Task: estimate the r2SCAN result for orthorhombic vanadia (V₂O₅) (space group Fdd2, orthorhombic).
Answer: lattice constant a 10.15 Å, lattice constant b 19.98 Å and lattice constant c 5.524 Å